## Ag3LaGa2O6 (silver lanthanum gallium oxide) (C2/m), +2% strain along the [100] axis, no transverse cell relaxation
HSE06 hybrid DFT results
average nearest-neighbor distance: 2.075 Å
shortest bond length from Ag to its first coordination sphere: 2.079 Å
distance from silver to the furthest atom in its first coordination sphere: 2.091 Å

## TaSiC2 (P-4m2), with the lattice vectors of TiSiC2
r2SCAN meta-GGA results
average nearest-neighbor distance: 1.933 Å
⟨d_NN⟩ (Ta site, 4-fold coordination): 2.048 Å

## Cu2GeSSe2 (Cmc2_1), applied [100]–[010] shear of +1.12%
HSE06 hybrid DFT results
average nearest-neighbor distance: 2.313 Å
shortest bond length from Cu to its first coordination sphere: 2.306 Å
distance from copper to the furthest atom in its first coordination sphere: 2.471 Å

## Rb3Cl2Br (P-3m1), on the lattice of K3Cl2Br
DFT (PBEsol) results
average nearest-neighbor distance: 3.157 Å
⟨d_NN⟩ (Rb site, 6-fold coordination): 3.175 Å

## 8H-zinc sulfide, under biaxial strain of +2.4% in the (11-20) plane, other dimensions fixed
HSE06 hybrid DFT results
average nearest-neighbor distance: 2.379 Å
shortest bond length from Zn to its first coordination sphere: 2.378 Å
distance from zinc to the furthest atom in its first coordination sphere: 2.398 Å

## intermetallic CrPd6Zn (P4/mmm), magnetic ordering: UUD
DFT (PBEsol) results
average nearest-neighbor distance: 2.695 Å

## tellurium dioxide (Aea2)
r2SCAN+D3(BJ) results
remark: doubtful
average nearest-neighbor distance: 1.907 Å
lattice constant b: 5.666 Å
c-axis lattice parameter: 4.941 Å
⟨d_NN⟩ (Te site, 2-fold coordination): 1.907 Å

## ordered TiSi0.6Ge0.4 (Cm), with the lattice vectors of Sn5Si3Ge2
r2SCAN meta-GGA results
average nearest-neighbor distance: 2.529 Å
⟨d_NN⟩ (Ti site, 4-fold coordination): 2.640 Å

## intermetallic Co2IrAl4 (R-3m), with the lattice vectors of Co2NiAl4
r2SCAN meta-GGA results
average nearest-neighbor distance: 2.383 Å
⟨d_NN⟩ (Ir site, 14-fold coordination): 2.628 Å

## intermetallic HfVNi4 (Pmmn), with the lattice vectors of VMoNi4
r2SCAN meta-GGA results
average nearest-neighbor distance: 2.437 Å
⟨d_NN⟩ (Hf site, 12-fold coordination): 2.572 Å

## C4H9NO4Se (Pc), under biaxial strain of +1.6% in the (001) plane, other dimensions fixed
r2SCAN+D3(BJ) results
average nearest-neighbor distance: 1.153 Å
shortest bond length from H to its first coordination sphere: 1.024 Å
distance from hydrogen to the furthest atom in its first coordination sphere: 1.092 Å

## C10H8N6 (P21/c), +1.12% shear strain between [100] and [010]
HSE06+D3 results
average nearest-neighbor distance: 1.158 Å
shortest bond length from C to its first coordination sphere: 1.076 Å
distance from carbon to the furthest atom in its first coordination sphere: 1.445 Å

## YCuGa (C2/m), on the lattice of YAgGa
r2SCAN meta-GGA results
average nearest-neighbor distance: 2.747 Å
⟨d_NN⟩ (Cu site, 10-fold coordination): 2.987 Å

## intermetallic Ba2ZnAl (Imm2), under biaxial strain of -2.25% in the (100) plane, other dimensions fixed
r2SCAN meta-GGA results
average nearest-neighbor distance: 2.999 Å

## WV3C2N2 (P-6m2), with the lattice vectors of CrV3C2N2
DFT (PBEsol) results
average nearest-neighbor distance: 2.049 Å
⟨d_NN⟩ (W site, 6-fold coordination): 2.081 Å

## intermetallic Ta7Pd6 (R-3m), with the lattice vectors of Ta7Ni6
r2SCAN meta-GGA results
average nearest-neighbor distance: 2.542 Å
⟨d_NN⟩ (Pd site, 12-fold coordination): 2.671 Å

## ordered Zr0.5Ti0.5O2 (P-42_1m), +2% strain along the [001] axis, no transverse cell relaxation
DFT (PBEsol) results
average nearest-neighbor distance: 1.985 Å
shortest bond length from Ti to its first coordination sphere: 1.946 Å
distance from titanium to the furthest atom in its first coordination sphere: 2.019 Å

## TiPt2S2Se4 (P3m1), with the lattice vectors of HfPt2S2Se4
r2SCAN+D3(BJ) results
average nearest-neighbor distance: 2.487 Å
⟨d_NN⟩ (Ti site, 6-fold coordination): 2.533 Å

## InAlO3 (indium aluminum oxide) (R3c), under biaxial strain of -3% in the (10-10) plane, other dimensions fixed
r2SCAN meta-GGA results
average nearest-neighbor distance: 1.892 Å
shortest bond length from In to its first coordination sphere: 2.060 Å
distance from indium to the furthest atom in its first coordination sphere: 2.300 Å

## CH6F6N3As (R-3m)
r2SCAN+D3(BJ) results
remark: doubtful: two programs disagree under rVV10
average nearest-neighbor distance: 1.327 Å
shortest bond length from F to its first coordination sphere: 1.740 Å
distance from fluorine to the furthest atom in its first coordination sphere: 1.741 Å

## manganese ditelluride (R-3m), under biaxial strain of -2.4% in the (0001) plane, other dimensions fixed
rev-vdW-DF2 results
average nearest-neighbor distance: 2.636 Å
shortest bond length from Mn to its first coordination sphere: 2.632 Å
distance from manganese to the furthest atom in its first coordination sphere: 2.646 Å

## IrSnSe4 (iridium tin selenide) (P2/m), with the lattice vectors of IrSnS4
r2SCAN+D3(BJ) results
average nearest-neighbor distance: 2.469 Å
⟨d_NN⟩ (Se site, 3-fold coordination): 2.536 Å

## ordered Sb2SSe1.5Te0.5 (Pm), with the lattice vectors of In4S2Se3Te
rev-vdW-DF2 results
average nearest-neighbor distance: 2.792 Å
mean first-shell distance ⟨R⟩ for the Sb site: 2.849 Å

## Cr4GaTe4Se4 (F-43m), with the lattice vectors of Mo4GaTe4Se4
DFT (PBEsol) results
average nearest-neighbor distance: 2.435 Å
⟨d_NN⟩ (Cr site, 3-fold coordination): 2.354 Å